With transition-state theory on ωB97M-V//r2SCAN+rVV10, we obtain for the reaction GeCl2(g) + H* → GeHCl2* (insertion in a surface bond) at a surface Si atom on H-covered Si(110) (1.25 nm² cell) (remark: not checked against measurements) a lg(r/s⁻¹) per free surface site, gas → TS, 1 Torr, 400 °C of -6.4, a lg(r/s⁻¹) per free surface site, gas → TS, 1 Torr, 600 °C of -4.6, a lg(r/s⁻¹) per free surface site, gas → TS, 1 Torr, 800 °C of -3.4, a lg(r/s⁻¹) per free surface site, gas → TS, 1 Torr, 1000 °C of -2.5, a log10 k$_{ads}$→TS (k in s⁻¹) at 400 °C of 1.7 and a log10 k$_{ads}$→TS (k in s⁻¹) at 600 °C of 4.2. Calculations on a Zn atom (neighbours O at 1.92, 1.96 and 1.97 Å; nearest metal Ga at 2.94 Å; 1.75 Å from the defect) with the most spin in its sphere at an O vacancy (charge +1; the missing O was bonded to 3 In and 1 Zn; nearest metals Zn at 1.8 Å, In at 2.2 Å, In at 2.4 Å, In at 2.5 Å and Zn at 3.0 Å) in amorphous InGaZnO$_{4}$ (a-InGaZnO$_{4}$) with LAK on r2SCAN geometries (remark: a learned potential made the glass; this form is never the stable one in HSE06) yield a l = 0 component of the spin population in the atom's PAW augmentation sphere of 0.071 electrons, an on-site p spin magnetisation within the PAW radius of 0.062 electrons and a local d spin magnetization in the PAW sphere of -0.001 electrons. Calculations on a freestanding (11$\bar{2}$0)-oriented α-Al$_{2}$O$_{3}$ (corundum structure, R$\bar{3}$c) film 6 cation layers thick (indexed on a 4.8 × 4.8 × 13.0 Å cell, with 1 H2O taken up on each face per 36 Å² cell) with one-shot HSE06 on r2SCAN+rVV10 orbitals and geometries (remark: the same calculation in r2SCAN+rVV10 missed its lab check) yield a surface energy (mean of both faces, relative to the crystal and free H2O at 0 K) of 1.16 J m⁻² and a ΔE$_{ads}$ per H$_{2}$O vs. the bare slab (exothermic if negative) of -2.149 eV. Calculations on interstitial H in alpha-SnO in P4/nmm (charge +1) with r2SCAN (remark: such values missed their lab check) yield an initial-state O 1s core-level binding energy shift relative to the pristine crystal for an atom 4.4 Å from the defect center of 0.26 eV and an initial-state O 1s core-level binding energy shift relative to the pristine crystal for an atom 5.1 Å from the defect center of 0.37 eV.